According to transition-state theory on optB88-vdW//r2SCAN+rVV10, MoCl5 adsorbed on a full inhibitor layer of diethyl sulfide (bound by Et2S → C2H5S* + C2H5*; 2.2 per nm²) on clean TiN(100) (1.78 nm² cell) (remark: not checked against measurements; with estimated vibrations) has a Arrhenius activation energy of molecular desorption (400 °C) of 3.17 eV, a log10 of the rate constant of molecular desorption in s⁻¹ (250 °C) of -11.2, a log10 of the rate constant of molecular desorption in s⁻¹ (400 °C) of -4.4 and a log10 of the rate constant of molecular desorption in s⁻¹ (550 °C) of -0.1.